Task: estimate the transition-state theory on r2SCAN+rVV10 (no better than guessing on published processes) result for the initial uptake of dichlorobis(cyclopentadienyl)hafnium after the inhibitor (dimethylamino)trimethylsilane (100 Pa; a layer with a one-molecule gap in each cell wherever it stays) on bare Cu(111) versus amorphous HfO2 with 6.7 OH per nm² (precursor at 10 Pa) (remark: this method missed its lab check on sticking probabilities; first steps on ideal surfaces, not a film's selectivity; one patch of a glass that a learned potential made; the limits are for a further step that takes 1 s or no time; this approach missed its lab check on selectivity; uptake on Cu(111) may be too high; uptake on HfO2 is rough).
Answer: lower bound on log10(r_uptake on Cu(111) / r_uptake on HfO2) at 150 °C 6.3, lower bound on log10(r_uptake on Cu(111) / r_uptake on HfO2) at 250 °C 3.1, upper limit of log10 of the uptake rate on Cu(111) over that on HfO2 at 150 °C 9.4 and upper limit of log10 of the uptake rate on Cu(111) over that on HfO2 at 250 °C 8.4